First-principles data

[PBEsol on HSE06 geometries] zinc-blende Si0.5Ge0.5, V_Si–P_Si pair, an ordered alloy, charge 0, spin 1/2, about C1 symmetry, nucleus: Ge with 1 P at 2.44 Å and 2 Si at 2.48 to 2.49 Å, 3.48 Å from the atom with the most spin (remark: the ground state is unsure; rough, as it's sensitive to the k-mesh; the isotropic part lacks core polarization): ⁷³Ge isotropic HF parameter a = -32.7 MHz, ⁷³Ge dipolar hyperfine constant T (A∥ = a_iso + 2T) = -0.63 MHz
[HSE06] diamond-cubic Ge in Fd-3m, point defect V_Ge, at the measured lattice, charge -1, spin 1/2, about Cs symmetry, nucleus: Ge with 4 Ge at 2.45 to 2.49 Å, 2.49 Å from the atom with the most spin (remark: probably depends on the cell's size; sensitive to the k-mesh; the isotropic part lacks core polarization): ⁷³Ge isotropic HF parameter a = -8.75 MHz, ⁷³Ge dipolar hyperfine constant T (A∥ = a_iso + 2T) = -1.51 MHz